At the linear response in LDA level, ZrTc2 (space group Fd-3m) shows a highest Stoner factor of 0.47.